DFT results

- surface dissociation step CH2N* + * → HCN* + H* on Al/Ni-terminated NiAl(110): RPBE//rev-vdW-DF2 (remark: not checked against measurements) energy of reaction with all species adsorbed separately 0.59 eV
- aqueous equilibrium [Ge(OH)5]⁻ + H3PO4 ⇌ [Ge(HPO4)(OH)3]⁻ + 2 H2O, ligand, in any protonation state: phosphate: LC-ωPBE-D3(BJ)/SMD//B3LYP-D4 with no outer waters (remark: not checked against measurements, and ωB97M-V/SMD's mean absolute error on binding constants is 8.1 log units) base-10 logarithm of the equilibrium constant at 25 °C 12.3
- a-Al2O3 with a surface OH coverage of 7.2 per nm², reaction C3H4F3S* + H* → CF3C2H4SH at a full inhibitor layer of CF3C2H4SH (bound by CF3C2H4SH + OH* → C3H4SF3* + H2O; 2.7 per nm²), surface cell area 1.11 nm²: r2SCAN+rVV10 (remark: one patch of a glass that a learned potential made; the slab has a lower form) H–S separation at the saddle point for the bond that forms 1.54 angstrom, dTS(O–H) of the bond cleaved in the reaction 1.42 angstrom, dTS(S–Al) of the bond cleaved in the reaction 2.40 angstrom, lower bound for the imaginary normal-mode frequency of the first-order saddle point 440 cm^-1, zero-point energy correction to the activation energy -0.12 eV
- HfO2 + 12.5 at.% La (cation basis), orthorhombic Pbca, antipolar, with 3.12% of O sites empty to balance the dopant charge, fully relaxed, single Hf28La4O62 SQS: PBEsol (remark: not checked against measurements) calculated VBM–CBM gap (counting any defect levels) 3.87 eV
- dissociation of SiI3N(C(CH3)(NCH(CH3)2))(CH(CH3)2)* into iPr-amd* and SiI3* on Si-terminated NiSi2(111), iPr-amd: N,N'-diisopropylacetamidinate: rev-vdW-DF2 (remark: not checked against measurements; a lower, chelated state may have been missed) energy of reaction with all species adsorbed separately -1.79 eV
- one N atom replacing one O atom in amorphous In-Ga oxide (In:Ga atomic ratio 1:1), EF at the CBM, chemical potentials referenced to ½N2 and ½O2: HSE06 (relaxed in HSE06) (remark: a learned potential made the glass; not checked against measurements, and a related check on crystals missed) formation energy spread (1σ) over sites at charge +1 0.59 eV, formation energy spread (1σ) over sites at charge 0 0.17 eV, formation energy spread (1σ) over sites at charge -1 0.33 eV
- wz-AlN with a cation-site Y concentration of 16.7%, (0001) film, biaxial strain ε = +2%, one quasi-random cation arrangement in an Al40Y8N48 cell: r2SCAN+rVV10 mean in-plane Born effective charge of Al (plane normal to c) 2.58 e, average Born effective charge of Al along the c axis 2.72 e, mean in-plane Born effective charge of Y (plane normal to c) 3.16 e, average Born effective charge of Y along the c axis 3.47 e, mean in-plane Born effective charge of N (plane normal to c) -2.68 e, average Born effective charge of N along the c axis -2.85 e
- amorphous In-Zn oxide (In:Zn = 1:2), Zn atom (bonded to 4 O; 2.44 Å from the defect) at interstitial H (charge +1; as a hydroxyl; nearest metals Zn at 2.4 Å, Zn at 2.6 Å, Zn at 2.6 Å, Zn at 2.6 Å and Zn at 2.7 Å): LAK on r2SCAN geometries (remark: such values missed their lab check; a learned potential made the glass; the structure isn't a minimum in HSE06) ⁶⁷Zn quadrupolar coupling constant C_Q 26.2 MHz
- amorphous InGaZnO4 of low density (5.24 g/cm³), Ga atom (bonded to 4 O; 3.85 Å from the defect) at an O vacancy holding one H (charge +1; as H on metal; the missing O was bonded to 2 Ga and 2 Zn; nearest metals Ga at 1.8 Å, Ga at 1.9 Å, Zn at 2.6 Å, Zn at 3.3 Å and Zn at 3.6 Å): LAK on r2SCAN geometries (remark: such values missed their lab check; a learned potential made the glass) ⁷¹Ga quadrupolar coupling constant C_Q 16.4 MHz
- AlN(10-10) surface terminated by one NH2 per top-layer Al and one H per top-layer N, reaction N-AlCl2* + NH3 → N-AlCl(NH2)* + HCl (co-reactant's ligand exchange; following N-H* + AlCl3 → N-AlCl2* + HCl; the grafted Al is bonded to one N and two NH2 of the surface), 0.93 nm² supercell: r2SCAN+rVV10 d_Al-N (new bond, final state) 1.85 angstrom
- Σ41 (443)[1-10] symmetric tilt grain boundary in bcc W: RPBE (remark: not checked against measurements) work of separation, W_sep 4.36 J/m²
- bixbyite indium oxide in Ia-3, cobalt-for-indium substitution (CoIn), charge 0, spin 2, on the In site with 6 O at a mean 2.18 Å, about S6 symmetry, nucleus: In with 6 O at 2.13 to 2.23 Å, 3.31 Å from the atom with the most spin, mean of 6 alike: DD-PBE0 on HSE06 geometries (remark: the isotropic part lacks core polarization) indium-115 isotropic HFC constant -1.45 MHz, anisotropic ¹¹⁵In hyperfine interaction constant b (A∥ = a + 2b) 0.59 MHz
- bare ruthenium(0001), reaction [C4H9S]* + Ti(NMe2)4 → NMe2* + [C4H9S]Ti(NMe2)3 (Ti(NMe2)4 = tetrakis(dimethylamido)titanium) at a full inhibitor layer of butanethiol (bound by BuSH → C4H9S* + ½ H2; 5.7 per nm²), less one molecule per cell,, surface cell area 1.57 nm²: optB88-vdW//r2SCAN+rVV10 (remark: not checked against measurements; from a constrained structure, not a true saddle) ΔETS (vs. separated reactants) 3.40 eV, energy barrier with respect to the adsorbed state 4.26 eV
- amorphous phase of In-Ga-Zn-O with 2:1:3 cation stoichiometry, O atom (bonded to 2 In and 1 Zn; 3.01 Å from the defect) at an O vacancy holding one H (charge +1; as H on metal; the missing O was bonded to 2 In and 1 Zn; nearest metals Zn at 1.8 Å, In at 2.0 Å, In at 2.3 Å, In at 3.3 Å and Zn at 3.5 Å): r2SCAN (remark: such values missed their lab check; a learned potential made the glass) electric quadrupole coupling constant C_Q of the O-17 nucleus 5.24 MHz, quadrupolar asymmetry parameter ηQ 0.46
- gas-phase oxidative addition Ir(MeCp) + SiH4 → IrH(MeCp)(SiH3): ωB97X-D3(BJ) 298 K reaction entropy at 1 bar -154.5 J/(mol K), ΔZPE of reaction 8.9 kJ/mol
- CuCl2(s) in C2/m, etch reaction CuCl2(s) + THF(g) → CuCl2(THF)(g): rev-vdW-DF2//r2SCAN+rVV10 (remark: only r2SCAN+rVV10 has a lab check's verdict) overall reaction energy per atom removed 0.88 eV
- 3C-SiC in F-43m, P on Si's site, in its lowest form at each charge: HSE06 (remark: not checked against measurements) isotropic elastic dipole in charge state +1 with the Fermi level at the VBM (positive for lattice expansion) -3.8 eV
- the gas-phase reaction Pt(dmap)2 + H2O → Pt(OH)(dmap) + Hdmap, dmap: 1-dimethylamino-2-propoxo: ωB97M(2)//PBE0-D3(BJ) (remark: not checked against measurements; the saddle lies below the separated products; the barrier from the reactants' complex may be much higher) one-step barrier height in enthalpy at 298 K with respect to the free reactants 95.6 kJ/mol
- Pca2_1 HfO2 (101) slab in vacuum (8 cation layers), polar axis along c, N substituted for O on the positive face and F for O on the negative face, 1 of each per 36 Å² cell: r2SCAN+rVV10 (remark: not checked against measurements) average cation Bader charge in cation layer 1 (counted from the positive polar surface) 2.52 e, average cation Bader charge in cation layer 2 (counted from the positive polar surface) 2.60 e, average cation Bader charge in cation layer 3 (counted from the positive polar surface) 2.64 e, average cation Bader charge in cation layer 4 (counted from the positive polar surface) 2.66 e, average cation Bader charge in cation layer 5 (counted from the positive polar surface) 2.66 e, average cation Bader charge in cation layer 6 (counted from the positive polar surface) 2.66 e
- gaseous Mo(C2Me2)(CO)4, name: (2-butyne)tetracarbonylmolybdenum: ωB97M-V without VV10//ωB97X-D3(BJ) (remark: not checked against measurements) static electronic polarizability (αxx + αyy + αzz)/3 23.3 Å³
- SiO2(101) in the α-cristobalite phase functionalized with Si-H groups at 4.9 nm⁻², reaction SiMe3(NMe2) → SiMe3* + NMe2* (opening one of the surface's Si-O bonds; SiMe3(NMe2) = (dimethylamino)trimethylsilane), A = 1.63 nm², P = 10 Pa: transition-state theory on HSE06-D3(BJ)//r2SCAN+rVV10 (remark: r2SCAN+rVV10 missed its lab check on sticking probabilities; with estimated vibrations) lg(k/s⁻¹) for the reaction starting from the adsorbed state, 250 °C -8.2
- gas-phase reaction HCl + SiF(OSiH3)3 → HF + SiCl(OSiH3)3, second reactant: a molecular model of a fluoride; surface modeled: silica: PW6B95-D3(BJ)//ωB97X-D3(BJ) (remark: not checked against measurements) enthalpy of activation at 298 K (singlet pathway, from separated reactants) 155.6 kJ/mol
- tetragonal Ta4N3 in I4/mmm, interstitial ruthenium atom (Ru(i)), alloy with ordered site occupancies: r2SCAN q_Bader(Ru) -1.42 e, magnetic moment on the Ru atom 0.0 μ_B, relaxation volume 16.7 Å³, minimum Ru-Ta distance 2.30 angstrom
- gaseous TeMe(CF3): PBE0-D3(BJ) dipole moment 2.32 D, energy of the highest-lying occupied molecular orbital -6.56 eV, calculated HOMO–LUMO gap 5.20 eV, ZPE 132.7 kJ/mol, S°_298 367 J/(mol K), calculated harmonic wavenumber of the strongest IR absorption band 1114 cm^-1